Calculated properties

In5P2AsSb2 [Imm2, no. 44], (100)-oriented surface, 8.7 Å thick film
functional: SG4
electron affinity χ: 3.78 eV